Computed values

formula & symmetry & system & functional & remark & result \\
\hline
initially unpassivated niobium (110) surface with iodine adsorbed to an areal density of 1.1 atoms/nm² & - & surface area of 0.92 nm² per cell & r2SCAN+rVV10 & from a provisional projection & ⟨ICOHP⟩ of I–Nb bonds, added I bound to 4 Nb -1.62 eV; mean BO(I–Nb) by ICOBI, added I bonded to 4 Nb 0.29 \\
the gas-phase protolysis RhCl(CO)2 + HBr → RhBr(CO)2 + HCl & - & - & CCSD(T)//ωB97X-D3(BJ) & the same calculation in ωB97M-V missed its lab check on transition metals' reaction enthalpies & ΔH of reaction at 298 K -20.5 kJ mol⁻¹ \\
an extra Ni atom in amorphous Zn2SiO4 & - & mean over cells' lowest sites & HSE06 on r2SCAN geometries & not checked against measurements; a learned potential made the glass; charge or spin leaves the guest in some cells; an electronic state is unsure & (0/+) defect level above the top of the valence band 3.60 eV; (−/0) defect level above the top of the valence band 3.67 eV \\
β-Ga2O3 & C2/m & Li on Ga's site next to N on O's site, charge +1, at a 3-fold site of O and a 4-fold site of Ga, C1 symmetry, atom: the defect's N, with 1 O, 1 Ga and 1 Li as neighbours & r²SCAN & - & on-site force constant along the stiffest axis (all other atoms fixed) 50.9 eV/Å²; on-site IFC (intermediate axis, other atoms fixed) 6.57 eV/Å²; minimum principal value of the onsite force-constant tensor Φ$_{ii}$ (all other atoms clamped) 3.28 eV/Å² \\
wurtzite AlN & P6$_3$mc & complex formed by a Ti atom occupying an Al lattice site and a Li atom occupying an Al lattice site, charge 0, spin 1/2, about Cs symmetry, nucleus: Al with 4 N at 1.87 to 1.90 Å, 1.89 Å from the atom with the most spin & HSE & the isotropic part lacks core polarization & smallest-magnitude principal value of the ²⁷Al hyperfine tensor -24.9 MHz; intermediate-magnitude principal component of A(²⁷Al) -28.0 MHz; principal ²⁷Al hyperfine coupling of largest magnitude -28.8 MHz \\
ferroelectric orthorhombic HfO$_2$ & - & complex formed by a Si atom occupying a Hf lattice site and a Mg atom occupying a Hf lattice site, charge -3, C1 symmetry, local vibrational mode: the highest of 2, mainly a stretch of O-Si & r²SCAN & its lab check passed, but had no case like this & harmonic wavenumber ν̃ 840 cm-1; harmonic LVM frequency ω with ³⁰Si instead of ²⁸Si as the defect Si atom 834 cm-1; harmonic vibrational frequency with ¹⁸O substituted for ¹⁶O at an O site 1.67 Å from the defect Si atom 811 cm-1 \\
hydroxylated α-Al2O3(1-102), with 4.1 terminal OH and 4.1 bridging OH per nm² & - & etch step *Al + *OH + HF(g) + NH3(g) → *Al-F + H2O(g) + NH3(g) (HF turning OH into H2O, with NH3 as the proton's relay), 1.22 nm² cell & rev-vdW-DF2//r2SCAN+rVV10 & not checked against measurements; a barrierless path may exist; a better way to the gas may need less; a higher saddle may lie on the way; the saddle covers only a later part of the step & overall reaction barrier, taken as the greatest climb from any state to a later one on the energy profile including desorption 2.58 eV \\
amorphous In$_3$GaZn$_2$O$_8$ with an amorphous Al$_2$O$_3$ overlayer & - & Ga atom (bonded to 4 O at 1.80 to 1.91 Å; 2.5 Å from the defect's centre; 0.5 Å into the amorphous In3GaZn2O8 from the interface) at an O vacancy with added F (charge +1; 1.8 Å into the amorphous Al2O3 from the interface) in a stack & HSE & one small model of the interface; includes a wider rearrangement of the stack & ground-state intrinsic atomic orbital (IAO) charge on the gallium atom 1.12 e \\